Simulation summary

MgP2 in Cmce, #64 (evaluated at temperature T = 600 K) was studied in DFT (r2SCAN), where its wavenumber below which modes carry 50% of the heat in a polycrystal with 100 nm grains equals 79 cm^-1 and its wavenumber below which modes carry 90% of the heat in a polycrystal with 100 nm grains equals 199 cm^-1. N-type conduction in SnTe2S6 in C2/m, #12 was studied in HSE06+SOC, where its peak thermoelectric power factor per relaxation time at room temperature equals 5.0 ×10¹⁰ W/(m K² s), its peak thermoelectric power factor per relaxation time at 600 K equals 17 ×10¹⁰ W/(m K² s) and its peak thermoelectric power factor per relaxation time at 900 K equals 31 ×10¹⁰ W/(m K² s). TaCu3Te4 in P-43m, #215 was studied in r2SCAN+rVV10 and r2SCAN, where its centre wavenumber of the strongest Raman band equals 181 cm^-1, its percentage share of the strongest Raman line in the spectrum's area equals 60, its scattering efficiency of the strongest Raman line equals 8900 ×10⁻⁹ per cm per sr, its Raman efficiency (total) equals 15000 ×10⁻⁹ per cm per sr and its average electronic permittivity ε_el equals 8.85. Holes in MgZn3Se4 in P-43m was studied in r2SCAN+SOC, where its peak thermoelectric power factor per relaxation time at room temperature equals 7.6 ×10¹⁰ W/(m K² s), its peak thermoelectric power factor per relaxation time at 600 K equals 28 ×10¹⁰ W/(m K² s) and its peak thermoelectric power factor per relaxation time at 900 K equals 56 ×10¹⁰ W/(m K² s).